First-principles data

Task: estimate the DFT (r2SCAN) result for the Mössbauer hyperfine parameters of 99Ru in O9RhRu2Sr3 (#164).
Answer: Ru IS vs. Ru metal -0.23 mm/s, electric quadrupole interaction parameter eQV_zz for ruthenium -0.02 mm/s, electric field gradient (EFG) Vzz at ruthenium nuclei -0.22 ×10²¹ V/m² and ruthenium electric field gradient (EFG) asymmetry parameter 0.00

Task: estimate the r²SCAN+rVV10 result for Ni2S3V (#11).
Answer: Ni 3d orbital occupancy per atom 8.7, occupied Ni 3d band center relative to the Fermi level -2.23 eV, V 3d orbital occupancy per atom 3.9, occupied V 3d band center relative to the Fermi level -2.61 eV, S 3p orbital occupancy per atom 4.5 and occupied S 3p band center relative to the Fermi level -4.38 eV

Q: What does DFT (r2SCAN) give for Ag2Se2Yb (#164)?
A: The PDOS(EF) of silver 4d orbitals per eV per atom of Ag is 0.002, the PDOS(EF) of ytterbium 5d orbitals per eV per atom of Yb is 0.005, the PDOS(EF) of ytterbium 4f orbitals per eV per atom of Yb is 1.47 and the PDOS(EF) of selenium 4p orbitals per eV per atom of Se is 0.013.

Task: estimate the r²SCAN+rVV10 shifted to the HSE06 gap result for CuS2Sb (#2).
Answer: calculated optical absorption onset relative to Eg 0.17 eV, absorption threshold for vertical transitions at α = 10 μm⁻¹ 2.03 eV, absorption coefficient at 589 nm from direct transitions 12 per μm and maximum theoretical PV efficiency for a 0.5-micrometer-thick absorber (direct absorption only) 27.7 %